Computed values

At the BEEF-vdW level, a neutral Nb antisite on the Fe site in NbFe2 (#227) (24-atom simulation cell, Fe-rich chemical potentials) (remark: doubtful: it includes the strain energy of another functional's geometry) shows a formation enthalpy of 0.85 eV.
At the DFT-LDA level, a neutral native P interstitial in InAl5P6 (#21) (24-atom supercell, elemental reference states) (remark: doubtful: it includes the strain energy of another functional's geometry) shows a formation enthalpy of 2.88 eV.
At the r2SCAN meta-GGA level, a neutral missing O atom (next to 1 Bi and 1 Ta) in K4Ta3BiO12 (#229) (40-atom supercell, elemental reference states) shows a formation enthalpy of 1.80 eV.
At the SCAN+rVV10 level, a neutral missing Sn atom (site 3 of 4) in ZrSn4S2Se8 (#156) (45-atom supercell, elemental reference states) (remark: doubtful: it includes the strain energy of another functional's geometry) shows a formation enthalpy of 4.94 eV.
At the rev-vdW-DF2 level, a neutral Sr vacancy in SrMg6Ga2 (P4/mmm) (36-atom cell, from the pure elements) (remark: doubtful: it includes the strain energy of another functional's geometry) shows a formation enthalpy of 3.04 eV.
At the r2SCAN meta-GGA level, a neutral C interstitial defect in HfIn2 (#123) (24-atom simulation cell, Hf-rich chemical potentials) shows a formation enthalpy of -0.37 eV.
According to r2SCAN meta-GGA, a neutral missing F atom in RbLiSiF6 (#149) (27-atom supercell, elemental reference states) has a formation enthalpy of 6.61 eV.
At the PET-OMat-S (machine-learned potential) level, a neutral H interstitial defect in Ca2MgCu2 (#164) (30-atom supercell, elemental reference states) shows a formation enthalpy of -0.54 eV.
According to r2SCAN meta-GGA, a neutral missing Al atom (site 1 of 3) in AgAl6 (#139) (35-atom simulation cell, Ag-rich chemical potentials) has a formation enthalpy of 0.76 eV.
According to SCAN+rVV10, a neutral H interstitial defect in BaTiF5 (#15) (42-atom supercell, elemental reference states) (remark: doubtful: it includes the strain energy of another functional's geometry) has a formation enthalpy of 0.99 eV.
According to r2SCAN+D4, a neutral Ga antisite on the Al site (site 2 of 2) in Ga2Al3P5 (#119) (50-atom supercell, elemental reference states) has a formation enthalpy of 0.43 eV.
According to DFT (PBEsol), a neutral Pd antisite on the Cr site in CrPtPdNi (#22) (32-atom supercell, elemental reference states) has a formation enthalpy of 0.41 eV.
At the DFT (PBEsol) level, a neutral Al antisite on the Pt site (12-fold site) in Pt2PdAl (#69) (32-atom supercell, elemental reference states) shows a formation enthalpy of -1.21 eV.
According to r2SCAN meta-GGA, a neutral N interstitial defect in Mg8In (#139) (27-atom simulation cell, Mg-rich chemical potentials) has a formation enthalpy of -1.47 eV.
According to DFT (PBEsol), a neutral missing O atom (site 2 of 6) in MgZn2O3 (#6) (24-atom supercell, elemental reference states) has a formation enthalpy of 4.26 eV.
At the DFT-LDA level, a neutral Se-on-Ge antisite (site 6 of 6) in Ge6SSe4Te (P3m1) (48-atom cell, from the pure elements) (remark: doubtful: it includes the strain energy of another functional's geometry) shows a formation enthalpy of 1.78 eV.
According to HSE06 hybrid DFT, a neutral missing Ge atom in La3CrAl3Ge2 (#157) (27-atom supercell, elemental reference states) (remark: doubtful: it includes the strain energy of another functional's geometry) has a formation enthalpy of 2.29 eV.
According to HSE06 hybrid DFT, a neutral missing O atom (next to 1 Nb and 1 Ta) in Sr2TaNbO6 (#123) (30-atom supercell, elemental reference states) (remark: doubtful: it includes the strain energy of another functional's geometry) has a formation enthalpy of 6.17 eV.
According to PET-OMat-S+D3(BJ) (machine-learned potential), a neutral Ti vacancy in TiPt3S8 (P-3m1) (48-atom cell, from the pure elements) has a formation enthalpy of 6.92 eV.
According to SevenNet-0 (machine-learned potential), a neutral Te antisite on the Br site in a sheet of RhTeBr (36-atom supercell, elemental reference states) (remark: doubtful) has a formation enthalpy of 0.76 eV.
According to PET-MAD-S 1.6 (machine-learned potential), a neutral Se vacancy (site 1 of 3) in Pt4S2Se3Te3 (Pm) (24-atom cell, from the pure elements) (remark: doubtful: it relaxed to a cell whose proportions differ from the given one's by over 8%) has a formation enthalpy of 2.00 eV.
At the HSE06 hybrid DFT level, a neutral missing Mo atom in V3Mo (#225) (32-atom simulation cell, V-rich chemical potentials) (remark: doubtful: it includes the strain energy of another functional's geometry) shows a formation enthalpy of 3.30 eV.
At the SevenNet-0 (machine-learned potential) level, a neutral missing Si atom (site 3 of 8) in SnSi2 (#6) (24-atom simulation cell, Sn-rich chemical potentials) shows a formation enthalpy of 0.95 eV.
At the AM05 level, a neutral F vacancy in BiSF (P63mc) (24-atom cell, from the pure elements) (remark: doubtful: it includes the strain energy of another functional's geometry) shows a formation enthalpy of 4.00 eV.